Simulation summary

1. (0001) face of SiC (4H polytype) in which every outermost silicon atom carries one hydrogen atom, F atom (bonded to Si of the surface; one of 2 alike) of reacted ClF3 (split into ClF (with no bond to the surface) and 2 × F (on Si)), coverage 1.02 per nm²: r2SCAN ΔSCF on r2SCAN+rVV10 geometries (remark: not checked against measurements; other products may be lower) F 1s chemical shift referenced to gas-phase ClF3, mean of 3 F bonded to Cl -2.34 eV, initial-state contribution to the F 1s core-level shift relative to F bonded to Cl in gaseous ClF3, a mean over 3 such atoms -1.36 eV, final-state part of the F 1s XPS binding-energy shift relative to F bonded to Cl in isolated ClF3, mean over 3 such atoms -0.98 eV
2. FeSi2 (P4/mmm), randomly placed Si atoms on Fe sites, 6.2 per 100 lattice sites, or 19% of the Fe sites, begun with parallel moments: PBEsol (remark: a cell changed shape, which a film might not allow) shortest Fe–Fe distance 2.57 Å, d_min(Fe–Si) 2.21 Å, shortest Si–Si distance 2.27 Å